Computed values

rev-vdW-DF2 gives CoSb2-type iridium pernitride (-2.4% axial strain in the [010] direction) a calculated direct band gap of 0.957 eV.

RS-DDH gives BaSr2Pb3S6 in C2/m a calculated direct band gap of 2.615 eV.